Calculated properties

According to HSE06 ΔSCF on r²SCAN geometries, a Ga atom (neighbours O at 1.84, 1.87 and 1.87 Å; H at 1.62 Å; nearest metal Ga at 2.78 Å; 1.62 Å from the defect) at an O vacancy holding one H (charge +1; as H on metal; the missing O was bonded to 1 In and 2 Ga; nearest metals Ga at 1.9 Å, Ga at 2.1 Å, In at 2.2 Å, Ga at 3.6 Å and Ga at 3.6 Å) in amorphous In-Ga oxide (In:Ga = 1:5) (remark: not checked against measurements; a learned potential made the glass; without the cell's charged background, about 0.2 eV higher per unit of positive charge) has a core-level Ga 2p binding-energy shift (relative to its element's mean in the defect-free film) of 0.06 eV.
According to HSE06 ΔSCF on r²SCAN geometries, the gallium-lithium pair (Ga_As–Liᵢ) in ZB gallium monoarsenide (charge -1, atom: Ga with 4 Ga at 2.34 to 2.41 Å and 1 Li at 2.43 Å, part of the defect) (remark: such values missed their lab check, which had only other elements; one k-point can split like atoms by about 0.3 eV) has a core-level Ga 2p binding-energy shift (relative to the perfect crystal) of -1.86 eV.
According to r²SCAN ΔSCF, a Ga atom (neighbours O at 1.83, 1.88, 2.08 and 2.25 Å; H at 1.66 Å; nearest metal In at 3.09 Å; 1.66 Å from the defect) at an O vacancy holding one H (charge +1; as H on metal; the missing O was bonded to 2 In and 1 Ga; nearest metals Ga at 1.8 Å, In at 2.1 Å, In at 2.6 Å, In at 3.2 Å and In at 3.7 Å) in In-Ga-Zn oxide (amorphous, 3:1:1 metal atomic ratio) (remark: not checked against measurements; a learned potential made the glass; without the cell's charged background, about 0.2 eV higher per unit of positive charge) has a core-level Ga 2p binding-energy shift (relative to its element's mean in the defect-free film) of 0.61 eV.
According to LAK ΔSCF on r²SCAN geometries, a Ga atom (neighbours O at 1.81, 1.84 and 1.91 Å; H at 1.54 Å; nearest metal Zn at 3.03 Å; 1.54 Å from the defect) at an O vacancy holding one H (charge +1; as H on metal; the missing O was bonded to 2 Ga and 1 Zn; nearest metals Ga at 2.1 Å, Zn at 2.4 Å, Ga at 2.5 Å, Ga at 2.6 Å and Zn at 3.2 Å) in amorphous oxide of Ga and Zn in the atomic ratio 2:1 (remark: not checked against measurements; a learned potential made the glass; without the cell's charged background, about 0.2 eV higher per unit of positive charge) has a core-level Ga 2p binding-energy shift (relative to its element's mean in the defect-free film) of 0.05 eV.